SnTh (Fm3̄m) by PBEsol -> ω_log 10.4 meV, λ × mean-squared phonon energy 17 meV²
AuCdSb (F4̄3m) by PBEsol -> ω_log 6.3 meV, London magnetic penetration depth of the defect-free crystal 46 nm, superconducting coherence length in the clean limit 5924 nm, λ × mean-squared phonon energy 35 meV²